DFT (PBEsol) predicts that O on N's site in a stack of amorphous Al2O3 between TiN(001) electrodes with 5.2 more O per nm² (4.3 Å inside the electrode from interface 1, at a site bonded to 6 Ti, 8.6×10¹³ per cm²) (remark: one site in one model; not checked against measurements) has a defect formation energy at the electrode Fermi level, referenced to O2 and N2 molecules of -1.50 eV.